r²SCAN gives a Mn_Nb center in NbPdCu4 [F-43m] (on 1 of 4 sublattice sites) a unit-cell edge length a of 6.763 Å, a mean dopant–neighbour distance over the 16 closest atoms of 2.844 Å and a change in cell volume per atom of -0.033 %. r²SCAN predicts that In4As3Sb [P-4m2] has a unit-cell edge length a of 4.405 Å and a c of 12.43 Å. r²SCAN predicts that Cd3SSeTe [Cc] has a unit-cell edge length a of 13.10 Å, a unit-cell parameter b of 7.589 Å and a c of 8.355 Å. r²SCAN gives a Ru_Ti center in anatase TiO2 (on 1 of 10 sublattice sites) a unit-cell edge length a of 3.803 Å, a c of 9.516 Å, a mean dopant–neighbour distance over the 6 closest atoms of 1.972 Å and a change in cell volume per atom of 0.597 %.